| compound | case | method | remark | result |
|---|---|---|---|---|
| polar orthorhombic (Pca21) HfO2 with Gd on 6.25% of the cation sites, Si on 3.12% of the cation sites and compensating vacancies on 1.56% of the O sites | stress-free, one quasi-random Hf29Gd2SiO63 cell | DFT (r2SCAN) | - | tr(ε^S)/3 (static, relative) 22.3; long-axis (a) static dielectric constant, strain-clamped 19.3; constant-strain static dielectric constant, b-axis component 24.0; κ along the polar axis c (static, fixed strain) 23.8 |
| Ce-substituted Hf0.5Zr0.5O2 (monoclinic, P21/c) with a Ce cation fraction of 6.25% | stress-free, one quasi-random Hf15Zr15Ce2O64 cell | DFT (r2SCAN) | - | tr(ε^S)/3 (static, relative) 19.8; lowest principal low-frequency permittivity at constant strain, electronic plus ionic 16.5; middle principal static relative permittivity at fixed strain 20.4; largest principal static dielectric constant at fixed strain 22.3 |
| polar orthorhombic (Pca21) ZrO2 with Be on 3.12% of the cation sites and compensating vacancies on 1.56% of the O sites | (001) film at 0% biaxial strain, one quasi-random Zr31BeO63 cell | DFT-LDA | not checked against measurements | tr(ε^S)/3 (static, relative) 25.3; static dielectric constant perpendicular to the film plane at constant strain 28.1; mean optical dielectric constant 5.39; long-axis (a) static dielectric constant, strain-clamped 21.3; constant-strain static dielectric constant, b-axis component 26.6; κ along the polar axis c (static, fixed strain) 28.1 |
| coherent rutile TiO2/HfO2 multilayer with periodic (110) stacking | 1 and 3 cation planes in turn, stress-free, space group Pm, the ideal rutile cell's axes a ≤ b, single domain at 0 K and fixed strain | r2SCAN+rVV10 with PBEsol's Born charges and ε∞ | this method missed its lab check; the cell is polar, so this may be a frozen ferroelectric's response; undoped rutile TiO2 comes out much too soft | mean zero-frequency dielectric permittivity ε(0) 30.1; out-of-plane static dielectric constant 29.5; static εr (E ∥ a) 29.2; εb(0) 29.2; static εr along c 31.9 |
| Sc/Ta co-substituted HfO2 (monoclinic, P21/c) with cation fractions of 12.5% and 12.5%, respectively | stress-free, one quasi-random Hf24Sc4Ta4O64 cell | DFT (r2SCAN) | - | tr(ε^S)/3 (static, relative) 18.6; lowest principal low-frequency permittivity at constant strain, electronic plus ionic 15.2; middle principal static relative permittivity at fixed strain 19.3; largest principal static dielectric constant at fixed strain 21.4 |
| perovskite SrTiO3 with 1 W for Ti and 1 Sr vacancy in 4 formula units | lowest arrangement found, stress-free, space group P1, pseudocubic axes a ≤ b ≤ c, single domain at 0 K and fixed strain | r2SCAN+rVV10 with PBEsol's Born charges and ε∞ | this method missed its lab check; the cell is polar, so this may be a frozen ferroelectric's response; omits the quantum motion that keeps real SrTiO3 non-polar | mean zero-frequency dielectric permittivity ε(0) 133; static εr (E ∥ a) 211; εb(0) 125; static εr along c 65.0 |
| gadolinium and titanium co-doped monoclinic HfO2 (P21/c) on 6.25% and 3.12% of cation sites respectively, with 1.56% of O sites vacant for charge compensation | stress-free, one quasi-random Hf29Gd2TiO63 cell | DFT (PBEsol) | - | tr(ε^S)/3 (static, relative) 18.5; lowest principal low-frequency permittivity at constant strain, electronic plus ionic 15.8; middle principal static relative permittivity at fixed strain 18.9; largest principal static dielectric constant at fixed strain 20.8 |
| P42/nmc-phase HfO2 (tetragonal) | clamped to the polar phase's (001) plane at -3% biaxial strain, in its own lowest orientation | DFT (r2SCAN) | the same calculation in r2SCAN+rVV10 missed its lab check | tr(ε^S)/3 (static, relative) 65.7; static εr normal to the film (constant strain, C4 axis along the film normal) 16.2; lowest principal low-frequency permittivity at constant strain, electronic plus ionic 16.2; middle principal static relative permittivity at fixed strain 75.4; largest principal static dielectric constant at fixed strain 105.4 |
| tetragonal (P42/nmc) Hf0.5Zr0.5O2 with Y on 6.25% of the cation sites and compensating vacancies on 1.56% of the O sites | stress-free, one quasi-random Hf15Zr15Y2O63 cell | DFT (r2SCAN) | the same calculation in r2SCAN+rVV10 missed its lab check | tr(ε^S)/3 (static, relative) 59.1; lowest principal low-frequency permittivity at constant strain, electronic plus ionic 20.5; middle principal static relative permittivity at fixed strain 66.7; largest principal static dielectric constant at fixed strain 90.2 |
| yttrium- and cerium-doped Pca2_1 Hf0.5Zr0.5O2 with the two dopants on 6.25% and 3.12% of the cation sites respectively and 1.56% of the O sites vacant for charge compensation | stress-free, one quasi-random Zr15Hf14Y2CeO63 cell | DFT-LDA | - | tr(ε^S)/3 (static, relative) 23.8; long-axis (a) static dielectric constant, strain-clamped 20.7; constant-strain static dielectric constant, b-axis component 25.1; κ along the polar axis c (static, fixed strain) 25.6 |
| P42/nmc tetragonal Hf0.5Zr0.5O2, Ca on 3.12% of cation sites, compensating O vacancies on 1.56% of O sites | clamped to the polar phase's (001) plane at -3% biaxial strain, in its own lowest orientation, one quasi-random Zr16Hf15CaO63 cell | DFT-LDA | the same calculation in r2SCAN+rVV10 missed its lab check | tr(ε^S)/3 (static, relative) 35.4; static εr normal to the film (constant strain, C4 axis along the film normal) 19.9; lowest principal low-frequency permittivity at constant strain, electronic plus ionic 19.9; middle principal static relative permittivity at fixed strain 38.5; largest principal static dielectric constant at fixed strain 47.7 |
| monoclinic (P21/c) HfO2 with Sn on 6.25% of the cation sites | clamped to the polar phase's (111) plane at -2% biaxial strain, in its own lowest orientation, one quasi-random Hf30Sn2O64 cell | DFT-LDA | not checked against measurements; the monoclinic phase is strongly distorted | tr(ε^S)/3 (static, relative) 19.7; clamped out-of-plane static permittivity, long axis ≈55° and twofold axis ≈55° from the film normal, normal within its acute angle 19.2; mean optical dielectric constant 4.95; lowest principal low-frequency permittivity at constant strain, electronic plus ionic 14.6; middle principal static relative permittivity at fixed strain 19.3; largest principal static dielectric constant at fixed strain 25.3 |
| Ruddlesden-Popper Sr2TiO4 | (001) film at -0.5% biaxial strain, space group I4/mmm, the ideal Ruddlesden-Popper cell's axes a ≤ b, single domain at 0 K and fixed strain | DFT (PBEsol) | the same calculation in r2SCAN+rVV10 missed its lab check | mean zero-frequency dielectric permittivity ε(0) 53.9; out-of-plane static dielectric constant 20.5; static εr (E ∥ a) 70.6; εb(0) 70.6; static εr along c 20.5 |
| monoclinic P21/c HfO2 with 6.25% cation-site B doping and 1.56% of O sites vacant for charge compensation | stress-free, one quasi-random Hf30B2O63 cell | hybrid DFT (HSE06) | - | tr(ε^S)/3 (static, relative) 16.0; lowest principal low-frequency permittivity at constant strain, electronic plus ionic 14.2; middle principal static relative permittivity at fixed strain 16.3; largest principal static dielectric constant at fixed strain 17.6 |
| Ce-doped t-Hf0.5Zr0.5O2 (P42/nmc, 3.12% Ce on cation sites) | stress-free, one quasi-random Zr16Hf15CeO64 cell | DFT (r2SCAN) | the same calculation in r2SCAN+rVV10 missed its lab check; functionals disagree widely | tr(ε^S)/3 (static, relative) 76.9; lowest principal low-frequency permittivity at constant strain, electronic plus ionic 18.2; middle principal static relative permittivity at fixed strain 101.3; largest principal static dielectric constant at fixed strain 111.1 |
| P21/c monoclinic HfO2 doped with Zr on 75% of cation sites, dopants filling adjacent cation planes in turn, planes normal to b of the polar phase | stress-free, Zr24Hf8O64 cell | r2SCAN+rVV10 | - | tr(ε^S)/3 (static, relative) 19.1; lowest principal low-frequency permittivity at constant strain, electronic plus ionic 15.6; middle principal static relative permittivity at fixed strain 20.0; largest principal static dielectric constant at fixed strain 21.8 |